Calculated properties

bare TiN(100) slab, bis(ethylcyclopentadienyl)ruthenium adsorbed on a full inhibitor layer of iodoethane (bound by EtI → C2H5* + I*; 1.7 per nm²), less one molecule per cell,, slab cell with a surface area of 1.78 nm² / transition-state theory on optB88-vdW//r²SCAN+rVV10 (remark: not checked against measurements; with estimated vibrations) / Arrhenius activation energy of molecular desorption (250 °C): 1.51 eV / log10 of the rate constant of molecular desorption in s⁻¹ (150 °C): 0.3 / log10 of the rate constant of molecular desorption in s⁻¹ (250 °C): 3.7 / log10 of the rate constant of molecular desorption in s⁻¹ (350 °C): 6.0
(0001) surface of β-Si3N4 bearing 6.0 chlorine atoms and 6.0 NH groups per square nanometer, reaction MoF6 → MoF5(Cl)* + F* (in which the surface's Si-Cl bond parts, with what it took from the surface in brackets), slab cell with a surface area of 1.50 nm² / r²SCAN+rVV10 (remark: not checked against measurements; a product has no bond to the surface, and might desorb) / reaction energy (from the separated reactants to the adsorbed products): -0.72 eV
Si0.5Ge0.5(100) surface in which each Si–Ge dimer has OH on Si and H on Ge, with the OH alternating between the two sides of the row, reaction O-[C3H9Si]* + HfCl4 → O-HfCl3* + [C3H9Si]Cl at a full inhibitor layer of (dimethylamino)trimethylsilane (bound by SiMe3(NMe2) + H* → SiC3H9* + C2H7N; 3.3 per nm²), slab cell with a surface area of 1.22 nm² / ωB97M-V//r²SCAN+rVV10 (remark: not checked against measurements; a higher saddle may lie on the way; one random arrangement of the alloy) / transition-state energy (relative to the separated reactants): 2.07 eV / activation barrier (from the adsorbed state): 2.48 eV
amorphous HfO2 with 6.7 OH per nm², reaction O-H* + Hf(OiPr)4 → O-Hf(OiPr)3* + iPrOH (Hf(OiPr)4 = tetraisopropoxohafnium) at a full inhibitor layer of aniline (bound by aniline + OH* → C6H6N* + H2O; 4.2 per nm²), 1.19 nm² cell, gas at 10 Pa / transition-state theory on rev-vdW-DF2//r²SCAN+rVV10 (remark: not checked against measurements; a surface atom is drawn up, over an unknown barrier; an unconfirmed saddle; crowded by its periodic images; one patch of a glass that a learned potential made; with estimated vibrations) / log10 of the net rate per site in s⁻¹, ignoring competing reactions (150 °C): -13.9 / log10 of the net rate per site in s⁻¹, ignoring competing reactions (250 °C): -12.3 / log10 of the net rate per site in s⁻¹, ignoring competing reactions (350 °C): -11.1